| Crystal | Symmetry | System | Method | Average volume per atom [A^3/atom] |
|---|---|---|---|---|
| orthorhombic Si4 Ta3 Zr1 | Pmm2 | pressure: 4 GPa | PET-OMAD-S (machine-learned potential) | 15.8 |
| CuPt-ordered In2PAs | - | -1% uniaxial deformation along [0001] | PET-OMAD-S (machine-learned potential) | 26.6 |